r2SCAN-D4//ωB97X-D3(BJ) gives the gas-phase ligand-exchange reaction WO2Cl2 + SiH2I2 → WO2ClI + SiH2ClI (remark: not checked against measurements) a ΔH_rxn at 298 K of -8.1 kJ/mol.
r2SCAN meta-GGA predicts that Ge-doped AlSb (F-43m, 5.4×10²⁰ cm⁻³, 3.12% of Sb sites substituted) (periodically repeated neutral impurity, at the pure host's r2SCAN+rVV10 lattice constants, SOC not included) (remark: the same calculation in HSE06 missed its lab check) has a theoretical Δ(E_C − E_V) of the pristine host with the same density p of jellium-compensated holes of 0.017 eV, a hole optical mass in the jellium-doped pure host at equal carrier density of 0.419 mₑ and an unscreened plasma energy E_p of the host crystal with the same hole density compensated by jellium instead of dopant ions of 1.33 eV.
r2SCAN meta-GGA gives a Zn atom (bonded to 4 O; 2.98 Å from the defect) at an O vacancy holding one H (charge -1; as H on metal; the missing O was bonded to 1 In, 1 Ga and 1 Zn; nearest metals Ga at 1.8 Å, Zn at 2.5 Å, In at 2.6 Å, Zn at 3.0 Å and In at 3.5 Å) in a-In–Ga–Zn–O with cation ratio In:Ga:Zn = 4:2:3 (remark: such values missed their lab check; a learned potential made the glass; it may ionize in a larger cell; metals trap two of the electrons, and in HSE06 such forms are almost never as stable as charge +1) a C_Q(⁶⁷Zn) of 53.8 MHz and a quadrupolar asymmetry of 0.26.
ωB97X-D3(BJ) predicts that the gas-phase ligand exchange Ni(dmap)2 + Si2H6 → NiH(dmap) + CH3N(CH3)CH2CH(CH3)OSiH2SiH3 (dmap: 1-dimethylamino-2-propoxide) has a length of the first reactant's nickel–oxygen bond undergoing reaction of 1.84 Å, a Mayer bond order of the reacting Ni-O bond in the first reactant of 1.19, a Hirshfeld partial charge on the Ni atom of the first reactant of 0.17 e, a Si–H interatomic distance for the bond undergoing reaction in the second reactant of 1.49 Å, a Mayer bond order of the reacting Si-H bond in the second reactant of 0.95 and a net atomic charge of the reacting Si in reactant 2 by Hirshfeld partitioning of 0.2 e.